Computed values

Within r2SCAN, Ni6AlGe (space group P4/mmm) is found to have a crystal density of 8.53 g/cm3, a ΔE vs. competing phases of 0 meV atom⁻¹, an atomisation energy per atom of 4.76 eV/atom and a total DOS at the Fermi energy of 0.65 per eV per atom.

Within r2SCAN, rhombohedral ClLa$_2$N (space group R-3m) is found to have a crystal density of 6.17 g/cm3, a ΔE vs. competing phases of -36 meV atom⁻¹, an atomisation energy per atom of 5.34 eV/atom and a total DOS at the Fermi energy of 0.26 per eV per atom.